## W(110) with 3.5 I per nm² on its terrace, etch step *WI3 + *I → WI4(g) (the W is an adatom, and takes I from the terrace), 1.13 nm² cell
r²SCAN+rVV10 results
remark: not checked against measurements; other bonds change too
activation energy Ea: 0.37 eV
reverse reaction barrier with the products still adsorbed: 0.03 eV

## low-cristobalite SiO2(101) with 4.9 single silanol groups per square nanometre, reaction O-H* + Hf(OMe)4 → O-Hf(OMe)3* + MeOH (first ligand exchange), 1.63 nm² cell
ωB97M-V//r²SCAN+rVV10 results
remark: r2SCAN+rVV10 missed its lab check on barriers
transition-state energy relative to the adsorbed state: 0.02 eV
ETS relative to separated reactants: -1.35 eV
reverse activation barrier measured from the adsorbed final state: 0.69 eV
energetic span of the reaction path, desorption included (largest rise from any state to a later one): 0.87 eV